DFT results

Compound  Symmetry  Theory  Bandgap calculated with spin–orbit coupling (SOC) [eV]
Sb3O7  Imma  DFT-HSE06  0.00
La6Sn2AsTe3  C2/m  r2SCAN+rVV10  0.00
Ta4VMo5  P4/mmm  DFT-r2SCAN  0.00
HfZrTiNi3PdAs4  Pm  DFT-r2SCAN  0.00
Zr2Rh3Pt3  Pmmm  DFT-r2SCAN  0.00
Ba2Cu2CmNbO8  P4/mmm  DFT-r2SCAN  0.07
TaNiRuPd  Pmmm  DFT-r2SCAN  0.00
ZrIrP  P-62m  DFT-r2SCAN  0.00